With r2SCAN+rVV10, we obtain for a 1T-TaSe2 contact to 1L WSe2 a rigid work of separation of 0.301 J/m², an interfacial spacing of 3.426 angstrom and a WF of the contact of 4.836 eV.
Calculations on W (110) bonded to Li3PO4 (010) (lithiophosphate type) with r2SCAN+rVV10 (remark: this method failed a lab check: a work of adhesion's change between two substrates) yield an interfacial cleavage energy of 0.70 J/m², a work of adhesion Wad (at most 2γ_metal) of 0.70 J/m² and an angle of contact of 145 °.
Calculations on P-4m2 Ga2AsP(100) [zincblende (110)] on I-42d CuInS2(110) with r2SCAN+rVV10 with dielectric-dependent hybrid r2SCAN band edges (remark: not checked against measurements) yield a band offset VBM(Ga2AsP) − VBM(CuInS2) of 0.22 eV and a band offset CBM(Ga2AsP) − CBM(CuInS2) of 0.91 eV.
Calculations on the junction between KNbO3 and PbSnO3, strained to KNbO3 (001) with a dielectric-dependent hybrid+SOC yield a band offset VBM(KNbO3) − VBM(PbSnO3) of -0.380 eV, a theoretical band gap Eg of KNbO3 of 2.889 eV and a theoretical band gap Eg of PbSnO3 of 3.180 eV.
Calculations on the junction between Ge and Zn0.75Mg0.25Se, strained to Ge (110) with HSE06+SOC yield a band offset VBM(Ge) − VBM(Zn0.75Mg0.25Se) of 1.715 eV, a theoretical band gap Eg of Ge of 0.716 eV and a theoretical band gap Eg of Zn0.75Mg0.25Se of 2.550 eV.
Calculations on Cl interstitial at the interface between C49-TiSi2(010) and Si0.5Ge0.5(001) (sheet concentration of 1.62×10¹⁴ atoms/cm²) with hybrid DFT (HSE06) (remark: a lone dopant may differ; an idealized interface; the same calculation in r2SCAN failed its lab check) yield a barrier height for electrons (ΦB,n) of 0.73 eV and a hole barrier height of 0.20 eV.
With r2SCAN+rVV10 with HSE06 band edges, we obtain for MoSTe on WS2 a band offset CBM(MoSTe) − CBM(WS2) of 0.485 eV.
Calculations on Ti2AlN (0001) on top of SrAgP (0001) with r2SCAN+rVV10 (remark: this method failed a lab check: work of separation) yield a work of separation (WoS) of 3.02 J/m².